DFT results

compound & space group & case & method & result \\
\hline
OsSi & No. 221 & Os lattice sites left vacant at random, 6.1 per 100 lattice sites, or 12% of the Os sites & DFT-PBEsol & d$_{min}$(Os–Os) 2.85 angstrom; minimum Os–Si nearest-neighbor distance 2.39 angstrom; d$_{min}$(Si–Si) 2.53 angstrom \\
Al$_3$Os$_2$ & No. 139 & Os lattice sites left vacant at random, 6.0 per 100 lattice sites, or 15% of the Os sites & DFT-PBEsol & d$_{min}$(Os–Os) 2.76 angstrom; minimum Os–Al nearest-neighbor distance 2.43 angstrom; d$_{min}$(Al–Al) 2.52 angstrom \\